Calculated properties

HSE06 on r2SCAN geometries predicts that an O atom (bonded to 2 Ga and 1 Zn; 2.53 Å from the defect) at an O vacancy (charge +2; the missing O was bonded to 2 Ga and 1 Zn; nearest metals Zn at 1.8 Å, Ga at 2.2 Å, Ga at 2.3 Å, Zn at 2.9 Å and Zn at 3.4 Å) in amorphous InGaZnO4 (remark: such values missed their lab check; a learned potential made the glass) has a quadrupole coupling C_Q of ¹⁷O of 4.62 MHz. HSE06 on r2SCAN geometries predicts that an O atom (bonded to 2 Ga and 1 Zn; 2.93 Å from the defect) at interstitial H (charge -1; as H on metal; nearest metals Ga at 1.5 Å, Ga at 2.7 Å, In at 2.8 Å, Ga at 3.0 Å and Ga at 3.0 Å) in amorphous In-Ga-Zn oxide (In:Ga:Zn = 1:2:1) (remark: such values missed their lab check; a learned potential made the glass; usually not the lowest form at this charge; includes a lasting rearrangement of the glass) has a quadrupole coupling C_Q of ¹⁷O of 5.43 MHz. r2SCAN gives an O atom (bonded to 2 In and 1 Ga; 3.47 Å from the defect) at interstitial H (charge +1; as a hydroxyl; nearest metals Ga at 2.4 Å, Ga at 2.5 Å, Ga at 2.5 Å, Ga at 2.7 Å and In at 3.2 Å) in a-InGaZnO (In:Ga:Zn = 1:3:2) (remark: such values missed their lab check; a learned potential made the glass) a quadrupole coupling C_Q of ¹⁷O of 4.13 MHz and a field-gradient asymmetry η of 0.39.